Calculated properties

Crystal	Case	Theory	Remark	Work function after adsorption [eV]
TiN(111), with a full layer of NH in the places of the next N	intact adsorbed O2, coverage 1.08 per nm²	r²SCAN on r²SCAN+rVV10 geometries	an idealized termination; a bond of the surface opens	4.15
bare Al(111) slab	intact adsorbed Hf(NEtMe)4, θ = 0.69 nm⁻²	r²SCAN on r²SCAN+rVV10 geometries	-	2.85